Computed values

Compound & Symmetry & Method & Result \\
\hline
LuNi4Cu & P-6m2 & GGA-PBE & magnetic moment per atom 0.10 Bohr magnetons per atom \\
Sc2Hf5O13 & P1 & r²SCAN & calculated bandgap 4.39 eV \\
AuSbTe & C2/c & r2SCAN+rVV10 & calculated E_g^dir 0.53 eV \\
GeAs2Te4 & R3m & r2SCAN+rVV10 & magnetic moment per atom 0.00 Bohr magnetons per atom \\